DFT results

We ran r2SCAN on cubic Ti3PdN (space group Pm-3m) and found that its modulus of rigidity is 109 GPa and its Young's modulus is 276 GPa.